Simulation summary

Crystal	Symmetry	Theory	Result
C$_4$H$_5$CuN$_2$S$_3$	P2$_1$/c	r²SCAN+rVV10	electron mass (at 8° from c) 2.6 m_e; electron mass (along b) 5.9 m_e; electron mass (at 8° from the normal to the bc plane) 18 m_e
TiICl$_2$	Amm2	r²SCAN+U+rVV10	electron mass (along a) 4.6 m_e; electron mass (along b) 18 m_e; electron mass (along c) 19 m_e
CuGaICl3	P1	r²SCAN+rVV10	electron mass (at 11° from [110]) 0.40 m_e; electron mass (at 11° from the normal to the ab plane) 0.59 m_e; electron mass (along [1−10]) 0.71 m_e
LiBr·H$_2$O	Pmma	r²SCAN+rVV10	electron mass (along c) 0.33 m_e; electron mass (along a) 0.41 m_e; electron mass (along b) 0.50 m_e
Rb$_3$Nd$_2$BiSe$_6$	C2/m	r²SCAN+rVV10	electron mass (at 4° from the normal to the ab plane) 0.66 m_e; electron mass (along b) 0.87 m_e; electron mass (at 4° from a) 0.90 m_e
LaUTiO6	P-31c	r²SCAN+U	electron mass (in the ab plane) 6.7 m_e
CsLiThS$_3$	Cmcm	r²SCAN+rVV10	electron mass (along c) 0.65 m_e; electron mass (along a) 0.75 m_e; electron mass (along b) 9.3 m_e
KNa$_2$PSe$_4$	P$\bar{4}$2$_1$c	r²SCAN+rVV10	electron mass (in the ab plane) 0.67 m_e; electron mass (along c) 0.52 m_e